Simulation summary

IrWSe4 (space group Cm) was studied in r2SCAN+rVV10, where its field gradient Vzz (Ir) equals 12.2 ×10²¹ V/m², its field gradient's asymmetry (Ir) equals 0.13, its quadrupole coupling size (Ir) equals 240 MHz and its highest NQR line (Ir) equals 120 MHz.
Cl_O in Ba4Nb2O9 (space group P6_3/m) (Wyckoff position 12i (0.11, 0.36, 0.61), at the chemical potential limit that most favours the defect) was studied in r2SCAN with HSE06 band edges, where its formation energy with Fermi level in mid gap equals 0.51 eV.
Within r2SCAN with HSE06 band edges, Fe_Zn in Zn3InGaO6 (space group R3m) (Wyck. 3a, frac. coords. 0 0 0.12) (remark: further charges may be stable) is found to have a transition level above valence band (+2/+1) of 0.38 eV.
HgCdTe2 (space group R3m) was studied in r2SCAN+rVV10, where its field gradient Vzz (Hg) equals -0.169 ×10²¹ V/m², its field gradient's asymmetry (Hg) equals 0.00, its quadrupole coupling size (Hg) equals 1.58 MHz and its highest NQR line (Hg) equals 0.789 MHz.